At the DFT-r2SCAN level, ScZr3C3Br2 [P21/m] shows a heat of formation of -1.28 eV per atom.
According to r²SCAN+rVV10, SrSnN2 [R-3m] has a heat of formation of -0.51 eV per atom.
According to DFT-HSE06, Zn15Hf16RuO48 [P1] has a heat of formation of -2.70 eV per atom.
Measurements on W2B (tetragonal C16 CuAl2-type, I4/mcm) find a formation enthalpy of -65.3 kJ/mol, or -0.226 eV/atom (298 K). According to DFT-r2SCAN, ditungsten boride [Fddd] has a heat of formation of -0.26 eV per atom.
According to DFT-r2SCAN, Ta3C2 [P-3m1] has a heat of formation of -0.61 eV per atom.
At the DFT-r2SCAN level, IrBe [Pm-3m] shows a heat of formation of -0.58 eV per atom.
According to DFT-r2SCAN, Sr4Ti3GeO12 [P4/mnc] has a heat of formation of -3.21 eV per atom.
At the r²SCAN+U level, Ni15MnO16 [P-1] shows a heat of formation of -1.28 eV per atom.
According to DFT-r2SCAN, YHfN [R-3m] has a heat of formation of -1.25 eV per atom.
According to r²SCAN+rVV10, CuInAs2O4BrF [P-1] has a heat of formation of -1.40 eV per atom.
At the DFT-r2SCAN level, Zr12PdC8Sb8 [R-3m] shows a heat of formation of -0.79 eV per atom.
At the DFT-r2SCAN level, Y2GaRhW2O12 [P21] shows a heat of formation of -2.60 eV per atom.
According to r²SCAN+rVV10, K4AlSe3 [C2/m] has a heat of formation of -1.24 eV per atom.
According to r²SCAN+rVV10, NH4Be2(BO3)F2 [R3] has a heat of formation of -2.09 eV per atom.
According to r²SCAN+rVV10, KBaO(OH) [Cmcm] has a heat of formation of -2.00 eV per atom.
According to DFT-r2SCAN, MnP-type ZrTe [Pnma] has a heat of formation of -1.01 eV per atom.
At the DFT-r2SCAN level, LiBiMg7Sn3O16 [P1] shows a heat of formation of -2.32 eV per atom.
According to DFT-HSE06, Sm2TiO5 [Pnma] has a heat of formation of -3.54 eV per atom.
When SiC (cubic, beta, F-43m) is measured, the formation enthalpy is -65.3 kJ/mol (298.15 K). At the DFT-r2SCAN level, silicon carbide [R3m] shows a heat of formation of -0.16 eV per atom.
At the DFT-r2SCAN level, Co2HfSi [Pnma] shows a heat of formation of -0.53 eV per atom.
At the r²SCANh level, Ag14In7Ga6IrO28 [P-3] shows a heat of formation of -1.23 eV per atom.
At the DFT-PBEsol level, Ta2HgC [P-3m1] shows a heat of formation of -0.44 eV per atom.
According to DFT-r2SCAN, Sr2Ga2O5 [Ima2] has a heat of formation of -2.57 eV per atom.
According to DFT-r2SCAN, W7TcSi2 [Pmma] has a heat of formation of -0.13 eV per atom.
At the DFT-r2SCAN level, PdSbP [P213] shows a heat of formation of -0.33 eV per atom.
According to DFT-HSE06, AgCdAsS3 [P4322] has a heat of formation of -0.34 eV per atom.
According to DFT-r2SCAN, Sr15Fe2Ti8O35 [C2/c] has a heat of formation of -3.19 eV per atom.
At the r²SCAN+D4 level, Th4N5 [R3m] (non-spin-polarized) shows a heat of formation of -1.83 eV per atom.
According to r²SCAN+rVV10, MgCd2Se3 [Imm2] has a heat of formation of -0.97 eV per atom.
According to r²SCAN+rVV10, Sr5Ta6O20 [P-1] has a heat of formation of -3.35 eV per atom.
According to DFT-r2SCAN, cesium hexafluorotantalate [R-3m] has a heat of formation of -3.53 eV per atom.
At the DFT-HSE06 level, Pb3Ga4O6(AsO4)2 [P321] shows a heat of formation of -1.56 eV per atom.